{"compound": "SrPdAl₃", "space_group": "No. 107", "method": "MACE-MPA-0 (machine-learned potential)", "bulk modulus [GPa]": 63}
{"compound": "CsRbAuP", "space_group": "Ama2", "method": "DFT-HSE06", "bulk modulus [GPa]": 18}
{"compound": "Zr₄CuC₂N", "space_group": "No. 166", "method": "DFT-PBEsol", "bulk modulus [GPa]": 186}
{"compound": "ordered FeSi₁.₅Ge₂.₅As₁.₅P₂.₅", "space_group": "No. 1", "method": "PET-OMat-S (machine-learned potential)", "bulk modulus [GPa]": 89}
{"compound": "CrAlF₆", "space_group": "No. 148", "method": "DFT-PBEsol", "bulk modulus [GPa]": 38}
{"compound": "Cs2SnBr4I2", "space_group": "I4/mmm", "method": "PET-OMAD-S (machine-learned potential)", "bulk modulus [GPa]": 11}
{"compound": "LaPdAgSn₂", "space_group": "No. 129", "method": "MACE-MPA-0 (machine-learned potential)", "bulk modulus [GPa]": 78}
{"compound": "Y₃RhPd₂Sn₃", "space_group": "No. 189", "method": "PET-OMat-S (machine-learned potential)", "bulk modulus [GPa]": 96}
{"compound": "CsRb₂Cr₃Se₆", "space_group": "No. 8", "method": "DFT-PBEsol", "bulk modulus [GPa]": 48}
{"compound": "Cs₂MgSi", "space_group": "No. 63", "method": "DFT-HSE06", "bulk modulus [GPa]": 12}
{"compound": "La6GeTe3S2", "space_group": "C2/m", "method": "DFT-PBEsol", "bulk modulus [GPa]": 68}
{"compound": "La₂Co₃Ir", "space_group": "No. 166", "method": "MACE-MPA-0 (machine-learned potential)", "bulk modulus [GPa]": 114}